According to PBE0-D3(BJ), the gas-phase reaction InH3(CO) → InH3 + CO (remark: this method missed its lab check) has a bond dissociation enthalpy at 298 K of 25.8 kJ/mol and a reaction entropy at 298 K and 1 bar of 109 J/(mol K).
According to ωB97M-V//PBE0-D3(BJ), the gas-phase reaction Ir(thd)(CO)2 → Ir(CO)2 + thd (thd: 2,2,6,6-tetramethyl-3,5-heptanedionato) (remark: not checked against measurements; spin-orbit coupling is treated only roughly) has a bond dissociation enthalpy at 298 K of 429.8 kJ/mol, a Gibbs energy of reaction at 298 K and 1 bar of 363 kJ/mol, a Gibbs energy of reaction at 500 K and 1 bar of 316 kJ/mol and a Gibbs energy of reaction at 700 K and 1 bar of 270 kJ/mol.